PBE+D3(BJ) predicts that silicon ditelluride [Ibam] (remark: without LO-TO splitting) has a highest optical phonon frequency at Γ of 394 1/cm.